First-principles data

Task: estimate the DD-r2SCAN result for interstitial As in diamond cubic Si in Fd-3m (net spin 1 μB at charge 0 and 0 μB at charge -1).
Answer: transition level ε(0/−) measured from the VBM 0.76 eV and transition level ε(0/−) measured down from the CBM 0.39 eV

Task: estimate the G0W0 from r2SCAN + r2SCAN+rVV10 relaxation energies result for the point defect Sc_W in 2H-WSe₂ (remark: less sure for a partly filled d or f shell; a charge may not be stable; a doubtful quasiparticle; not converged with the cell's size; not checked against measurements).
Answer: transition level ε(2−/3−) measured from the VBM 1.52 eV